Calculated properties

When Kurrol's salt (NaPO3) (P2_1/c) is calculated with r2SCAN meta-GGA, the electron effective mass is 0.53 m_0.
When the Sc-Co-Cu compound Sc3CoCu (Fmmm) is calculated with r2SCAN meta-GGA, the ρλ figure of merit along the worst transport axis is 28.5 ×10⁻¹⁶ Ω m².
We ran r2SCAN+rVV10 on C12H12AgK5N2O22S4 (P-1) and found that its average S Bader charge is 3.39 e.
We ran r2SCAN+U on hafnium titanium molybdenum oxide (HfTiMoO6) (P4_2nm) and found that its mean local plus induced spin moment per Mo atom is 2 μB.
We ran r2SCAN meta-GGA on Y5Sn3 (P63/mcm) and found that its average QTAIM atomic volume of Y is 20.4 Å^3 and its average QTAIM atomic volume of Sn is 42.3 Å^3.
We ran r2SCAN meta-GGA on the Ca-Pd-Au compound Ca8Pd3Au2 (Cmmm) and found that its real dielectric function ε1(633 nm) is -11 and its imaginary permittivity ε″ at 633 nm is 10.
We ran r2SCAN meta-GGA on the Np-Pd-Au compound NpPd2Au3 (Imm2) and found that its average QTAIM atomic volume of Np is 19.9 Å^3, its average QTAIM atomic volume of Pd is 16.8 Å^3 and its average QTAIM atomic volume of Au is 19.9 Å^3.
When erbium iodide (Er4I5) (C2/m) is calculated with r2SCAN+rVV10 (remark: 4f levels left out), the N(EF) including spin-orbit coupling is 0.29 per eV per atom.
We ran r2SCAN meta-GGA on the Nb-Rh-Ir compound Nb2RhIr3 (Cmmm) and found that its calculated electronic band gap Eg with SOC included is 0.00 eV.
When bismuth zinc cobalt oxide (Bi2ZnCoO6) (R3) is calculated with r2SCAN+U, the volume per atom is 11.9 Å³/atom.
We ran r2SCAN meta-GGA on calcium ruthenium germanide (CaRuGe) (P4/nmm) and found that its average QTAIM atomic volume of Ca is 15.1 Å^3, its average QTAIM atomic volume of Ru is 19.9 Å^3 and its average QTAIM atomic volume of Ge is 26.8 Å^3.
When ZnIrSbO6 (P4_2nm) is calculated with HSE06 hybrid DFT, the highest Ir on-site moment magnitude within atom-centered spheres is 0.88 μB and the highest O on-site moment magnitude within atom-centered spheres is 0.13 μB.
We ran r2SCAN meta-GGA on TmNiSb (F-43m) and found that its Tm 5d orbital occupancy per atom is 2.3, its Tm 5d-band center vs. VBM (occupied states) is -2.84 eV, its Ni 3d orbital occupancy per atom is 8.9, its Ni 3d-band center vs. VBM (occupied states) is -1.95 eV, its Sb 5s orbital occupancy per atom is 1.5 and its Sb 5s-band center vs. VBM (occupied states) is -10.14 eV.
We ran r2SCAN meta-GGA on the Mn-Pd-Pt compound MnPd5Pt2 (Pbam) and found that its magnetic moment is 0.00 Bohr magnetons per atom.
We ran r2SCAN meta-GGA on radium actinium fluoride (RaAc2F8) (C2/m) and found that its average QTAIM atomic volume of Ra is 27.8 Å^3, its average QTAIM atomic volume of Ac is 20.9 Å^3 and its average QTAIM atomic volume of F is 15.6 Å^3.
When lead oxide (PbO2) (I4/m) is calculated with HSE06 hybrid DFT, the calculated band gap is 1.38 eV. In experiments on PbO2 (β, P42/mnm), the optical gap is 1.7 eV.